First-principles data

Formula	Case	Functional	Remark	Electric quadrupole interaction constant C_Q(⁶⁷Zn) [MHz]	ηQ
amorphous InGaZnO4 of low density (5.24 g/cm³)	Zn atom (bonded to 4 O; 3.61 Å from the defect) at an O vacancy (charge 0; the missing O was bonded to 2 Ga and 1 Zn; nearest metals Ga at 1.7 Å, Ga at 1.8 Å, Zn at 1.9 Å, Zn at 2.9 Å and Zn at 3.6 Å)	r²SCAN	such values missed their lab check; a learned potential made the glass; the sign means little, as η is near 1	14.2	0.93